r²SCAN run on Ba₂Pt₃Ag₈Cd₆(0001) surface (R3̄m, rhombohedral) finished: surface energy γ = 0.8 J/m²
r2SCAN+rVV10 run on Cu₆B₃CN₄ (P3m1, trigonal) finished: net magnetization = 0.0 μ_B/atom